Simulation summary

We ran r2SCAN on the hexagonal AlBaSi (11-20) surface (P-6m2) (film thickness 6.4 Å) and found that its WF is 3.1 eV.
When the orthorhombic Ti3CN2 (001) surface (Immm) (film thickness 9.1 Å) is calculated with PBE, the WF is 3.0 eV.